Simulation summary

crystal; system; theory; remark; result
reaction TaH2Cp2* → TaHCp2* + H* on Si-terminated TaSi2(10-12); -; optB88-vdW//rev-vdW-DF2; this method puts whole depositions too far uphill; reaction energy (each species adsorbed separately) 0.07 eV
organosilicate glass (SiCOH) with one methyl group to three Si (modelled as Si30C10O55H30); reaction Si-O + H2 → Si-H + H-O of one molecule with one Si-O bond, at one 1.63 Å bond picked for a low transition state, with the attacked Si bonded to 4 O, and the leaving O to 2 Si at an angle of 126° to the bond; PBE0-D3(BJ) on r2SCAN+rVV10 geometries; "the same calculation in r2SCAN+rVV10 missed its lab check on reaction energies; the glass is a bond-switching model"; reaction energy (from the free gas and the empty glass, negative if favourable) 0.85 eV
Si(110) surface with its remaining dangling bonds terminated by H; "reaction SiCl2(g) → SiCl2* (addition to dangling bonds; the Si atom bridges the two sites) at two bonded surface atoms (bare Ge and bare Ge), surface supercell of 1.25 nm²"; RPBE//r2SCAN+rVV10; not checked against measurements; reaction energy (from the separated reactants to the product) -0.86 eV
c-[CCCH(O)CHCHCH]* → CHCHCHCCCHO* on Ir(211); -; optB88-vdW//rev-vdW-DF2; not checked against measurements; reaction energy (each species adsorbed separately) -0.36 eV
amorphous HfO₂ with 6.7 OH per 100 Å² of surface; "reaction [C6H6N]* + Hf(OtBu)4 → OtBu* + [C6H6N]Hf(OtBu)3 (Hf(OtBu)4 = tetrakis(tert-butoxo)hafnium) at a full inhibitor layer of aniline (bound by aniline + OH* → C6H6N* + H2O; 4.2 per nm²), less one molecule per cell,, supercell area of 1.19 nm²"; ωB97M-V//r2SCAN+rVV10; "not checked against measurements; one patch of a glass that a learned potential made"; "reaction energy (from the separated reactants to the adsorbed products) 0.07 eV; reaction energy (from the separated reactants to the separated products) 0.17 eV"
reaction Mo(CH2CHCH)Cp(CO)2* → MoCp(CO)2* + CH2CHCH* on Mo(110); -; RPBE//rev-vdW-DF2; this method puts whole depositions too far uphill; reaction energy (each species adsorbed separately) -0.66 eV
amorphous WO3 with 4.1 OH per nm² (a model of tungsten's native oxide); reaction O-H* + HfCp2Cl2 → O-Hf(C5H5)2Cl* + HCl (HfCp2Cl2 = dichlorobis(cyclopentadienyl)hafnium), 1.46 nm² cell; ωB97M-V//r2SCAN+rVV10; "not checked against measurements; a structure isn't fully relaxed; one patch of a glass that a learned potential made"; "reaction energy (from the separated reactants to the adsorbed products) -0.79 eV; reaction energy (from the separated reactants to the separated products) -0.36 eV; desorption energy of the gaseous product 0.43 eV"
elementary step CO* -> C* + O* on the Ru(101̄5) surface; -; optB88-vdW//rev-vdW-DF2; not checked against measurements; reaction energy (each species adsorbed separately) -0.28 eV
the reaction Mo(HF)(NH)F3* → Mo(NH)F3* + HF* on Mo/N-terminated β-Mo2N(001); -; rev-vdW-DF2; this method puts whole depositions too far uphill; reaction energy (each species adsorbed separately) -0.11 eV
surface reaction NH* + O* → OH* + N* on the Si-terminated Mo₃Si(110) surface; -; optB88-vdW//rev-vdW-DF2; not checked against measurements; reaction energy (each species adsorbed separately) 0.72 eV
model SiOCH: methylated a-SiO₂, 2.8 Si-CH₃ nm⁻², 1.4 OH nm⁻²; "reaction Ru(tmm)(CO)3 → Ru(tmm)(CO)2* + CO (Ru(tmm)(CO)3 = tricarbonyl(trimethylenemethane)ruthenium) at a full inhibitor layer of HCOOH (bound by HCOOH + OH* → CHO2* + H2O; 1.4 per nm²), less one molecule per cell,, supercell area of 1.45 nm²"; HSE06-D3(BJ)//r2SCAN+rVV10; "not checked against measurements; one patch of a glass that a learned potential made; the slab may have a lower form"; "reaction energy (from the separated reactants to the adsorbed products) 0.83 eV; reaction energy (from the separated reactants to the separated products) 1.10 eV"
SiCl₃I* → SiCl₂I* + Cl* on the Si-terminated NbSi₂(101̄2) surface; -; optB88-vdW//rev-vdW-DF2; not checked against measurements; reaction energy (each species adsorbed separately) -1.31 eV